{"formula": "K2TiBr4I2", "sg": "C2/m", "case": "Nb substituting for Ti, 1 in 4", "xc": "DFT-HSE06", "theoretical gap between the highest occupied and lowest unoccupied levels [eV]": 1.507, "M_tot per cell [μB]": 1, "maximum local spin moment [μB]": 0.772}
{"formula": "Y3NbO7", "sg": "C2221", "case": "neutral Y vacancy (7-fold site), 44-atom cell", "xc": "DFT-HSE06", "theoretical gap between the highest occupied and lowest unoccupied levels [eV]": 1.988, "M_tot per cell [μB]": 3, "maximum local spin moment [μB]": 0.861}
{"formula": "Al2 P2 Sr1", "sg": "No. 194", "case": "point defect V_{P}⁰, 40-atom host supercell", "xc": "r2SCAN0", "theoretical gap between the highest occupied and lowest unoccupied levels [eV]": 0.000}
{"formula": "In8P3Sb5", "sg": "R3m", "case": "neutral In vacancy (site 8 of 8), 48-atom cell", "xc": "DFT-r2SCAN", "theoretical gap between the highest occupied and lowest unoccupied levels [eV]": 0.000}
{"formula": "Hf1 Te5", "sg": "No. 63", "case": "vanadium replacing Hf, 1 in every 6 substituted", "xc": "DFT-HSE06", "remark": "doubtful: the moment doesn't fit the electron count, so bands are partly filled on this k-mesh", "theoretical gap between the highest occupied and lowest unoccupied levels [eV]": 0.000, "M_tot per cell [μB]": 1.25, "maximum local spin moment [μB]": 2.010}
{"formula": "Cu3N", "sg": "Pm-3m", "xc": "AM05", "theoretical gap between the highest occupied and lowest unoccupied levels [eV]": 0.118}
{"formula": "O4 Sc1 V1", "sg": "No. 13", "case": "point defect v_{V}⁰, 48-atom host supercell", "xc": "DFT-PBEsol", "theoretical gap between the highest occupied and lowest unoccupied levels [eV]": 0.172}
{"formula": "hexagonal WSi2", "sg": "P6222", "case": "Al substituting for W, 1 in 9", "xc": "DFT-HSE06", "theoretical gap between the highest occupied and lowest unoccupied levels [eV]": 0.000}